First-principles data

- Si(001) surface, film thickness: 17.8 Å, termination: H: optB88-vdW calculated band gap 1.17 eV [experiment: bulk Si (crystalline, Fd-3m): band gap = 1.1 eV]
- K4Na4SiGe3As8 (C2): GGA-PBEsol (remark: doubtful: it includes the strain energy of another functional's geometry) energy of mixing from KNaGeAs2 and KNaSiAs2 in the Ima2 structure 0.562 meV/atom
- rock salt InN: LDA density of states within about 0.4 eV of the Fermi level 0.035 states/eV per atom
- HfZrV2S3Se5, sheet: r²SCAN net magnetic moment 0.19 μB per atom
- MgCdZn2O4 (Amm2): GGA-PBE calculated band gap 0.74 eV
- Cd2Be2S3Te(11-20) surface (P3m1), 9.8 Å slab: GGA-PBE mean distance to the nearest neighbour 2.287 Å, distance between the film's outermost nuclei 9.795 Å, shortest distance between two atoms 2.010 Å
- Sn7ZnO8 (Pmm2): r2SCAN+rVV10 (remark: doubtful: it includes the strain energy of another functional's geometry) formation energy -1.42 eV per atom
- ZnSiO3(100) surface (C2/m), 11.8 Å slab: MACE-MPA-0 (machine-learned potential) surface energy 1.46 J/m²
- rock-salt ZrC (Fm-3m), (110) surface, 6.6 Å film: PET-MAD-S 1.6 (machine-learned potential) surface energy 3.39 J/m² [experiment: ZrC (Fm-3m): mean surface energy = 0.9 J/m²]
- HfGeZrTiO8 (I-4): BLYP hole mass (harmonic mean over directions) 2.250 m_e
- B4N3P (Cm), Si at the N position (site 2 of 3), 1/15 substitution: GGA-PBEsol substitution energy 7.03 eV
- karrooite (MgTi2O5) (Cmcm), (001) surface, 10.0 Å film: GGA-PBEsol ionization potential 6.13 eV
- SnSiO4(110) surface (C222_1), 10.2 Å slab: r²SCAN surface energy 0.55 J/m²
- TiTa2NbC4 (Cmmm), B substituting for C (next to 1 Nb, 4 Ta and 1 Ti), 12.5% B: GGA-PBEsol density of states within about 0.4 eV of the Fermi level 0.319 states/eV per atom
- Ta2CSe(010) surface (Imm2), 9.7 Å slab: LDA+SOC work function 4.78 eV
- HfSeTe (P3m1), 2D form, 3L: SCAN (remark: doubtful: it includes the strain energy of another functional's geometry) cleavage energy 0.03 J/m²
- SnSi2C3 (P3m1), neutral C antisite on the Si site (site 2 of 2), 24-atom host supercell, chemical potentials taken from the elemental phases: PW91 formation energy 4.73 eV
- Nb2W2MoS10, Sb substituting for S (site 4 of 5) in a sheet, 1 in 20: r²SCAN substitution energy 2.58 eV
- SnGeSeTe(110) surface (P4mm), 5.9 Å slab: GGA-PBEsol mean distance to the nearest neighbour 2.645 Å, distance between the film's outermost nuclei 3.060 Å, shortest distance between two atoms 2.584 Å
- TiSTe (P3m1), 2D form, 1-layer: r2SCAN+D3(BJ) work function 5.08 eV
- cubic Laves phase HfZn2, neutral missing Zn atom, 24-atom cell, Hf-rich growth conditions: GGA-PBEsol formation energy 1.52 eV
- SiO2, (0001) film, about 7 Å thick, with S for the outermost O: HSE06@PBE calculated smallest direct gap 4.196 eV
- 1T-Li2MnO2(0001) surface, 5.2 Å slab: GGA-PBEsol (remark: doubtful) electron affinity 1.64 eV
- Ge3Si2C (P3m1), Sb at the Si position (site 1 of 2), 1/8 substitution: GFN1-xTB (tight binding) density of states within about 0.4 eV of the Fermi level 0.192 states/eV per atom